Zr$_{2}$At$_{3}$Cl$_{3}$ (Amm2)
functional: r2SCAN+rVV10 shifted to the HSE06 gap
RI at 589 nm: 1.77

Cu$_{4}$Ti$_{3}$ (I4/mmm)
functional: r2SCAN
interstitial electron count per f.u.: 0.24

NbP(001) (I4$_{1}$md)/Ga$_{2}$Te$_{5}$(101) (I4/m) stack
functional: r2SCAN+rVV10
remark: this method failed a lab check: work of separation
work of interfacial separation: 1.79 J m-2

Pb(111) on BaO(001) (rock salt structure)
functional: r2SCAN+rVV10
film–substrate separation: 3.17 angstrom

Ni$_{3}$Fe$_{7}$ (C2/m)
functional: r2SCAN + spin-orbit coupling
magnetocrystalline anisotropy coefficient: 0.63 MJ/m³
E$_{MAE}$: 0.046 meV per magnetic atom
magnetocrystalline anisotropy field μ₀H_A: 0.72 T
magnetic hardness parameter √(K/(μ₀M_s²)): 0.40
theoretical (BH)_max: 858 kJ/m³

CaH$_{2}$F$_{4}$ (Fddd), holes in the valence band
functional: HSE06 + spin-orbit coupling
remark: The holes are so heavy that they may hop rather than move in bands, which the calculation assumes
max. power factor/τ (T = 300 K): 11 ×10¹⁰ W/(m K² s)
max. power factor/τ (T = 600 K): 21 ×10¹⁰ W/(m K² s)
max. power factor/τ (T = 900 K): 25 ×10¹⁰ W/(m K² s)

SrAu4Ga4 (P42/nmc), 197Au Mössbauer spectrum
functional: r2SCAN
electric quadrupole splitting at the gold nucleus: -1.25 mm/s
principal component of the electric field gradient at the gold site: -11.7 ×10²¹ V/m²
electric field gradient asymmetry η at the gold nucleus: 0.28

In$_{3}$IrMg$_{3}$Ge$_{2}$ (P$\bar{6}$2m)
functional: r2SCAN
principal component of the electric field gradient at the germanium site: 0.31 ×10²¹ V/m²
Ge quadrupolar coupling magnitude: 1.49 MHz
position of the highest-frequency peak in the germanium NQR spectrum: 0.248 MHz

PaSe4Br6 (P-1)
functional: r2SCAN+rVV10
electron DOS mass m$_{de}$: 10 m_e
CB effective density of states at 300 K: 8.5e+20 per cm³
separation between the lowest conduction band and the next one of the same spin: 0.00 eV
effective mass of holes: 17 m_e
hole DOS effective mass: 9.5 m_e
VB effective density of states at 300 K: 7.3e+20 per cm³

1L-PbI$_{2}$ on an AuAl$_{2}$(111) electrode
functional: r2SCAN+rVV10 with HSE06 band edges
remark: this method failed a lab check: a barrier's change between two contacts, against spectra
n-type Schottky barrier: -0.264 eV

Ba2HfTiO6 (P4mm), Al on Hf's site, in the growth that favours it most
functional: r2SCAN with HSE06 band edges
defect formation energy E^f for a mid-gap Fermi level: 0.46 eV

Ba$_{3}$SnO(110) (Pm$\bar{3}$m) on a Bi$_{4}$Ge$_{3}$O$_{12}$(110) (I$\bar{4}$3d) substrate
functional: r2SCAN+rVV10 with HSE06 band edges
remark: this method failed a lab check: a barrier's change between two metals on one substrate
n-type Schottky barrier: 1.73 eV